DFT results

Calculations on a sheet of GaSe (two layers, turned 180°, Se over Se) with PBE+D3(BJ) yield an ionization energy of 5.6 eV.

With PBE+D3(BJ), we obtain for a sheet of Sb2SeTe2 (two layers, parallel, Te over Te) (remark: doubtful) an ionization energy of 5.3 eV.

Calculations on a sheet of InS (two layers, turned 180°, S over a hollow) with PBEsol+D3 yield an ionization energy of 6.2 eV.

With r²SCAN+rVV10, we obtain for a sheet of MoS2 (two layers, parallel, S over S) an ionization energy of 5.9 eV.

With PBE+D3, we obtain for a sheet of BiSbSe2Te (two layers, turned 180°, Se over Te) an ionization energy of 5.3 eV.

Calculations on a sheet of MoTe2 (two layers, turned 180°, Te over Mo) with r²SCAN yield an ionization energy of 5.0 eV.

Calculations on a sheet of PbBi2Te4 (two layers, parallel, Te over a deeper Te) with r²SCAN+rVV10 yield an ionization energy of 5.2 eV.

With HSEsol, we obtain for a sheet of Bi2SeTe2 (remark: doubtful) an ionization energy of 6.4 eV.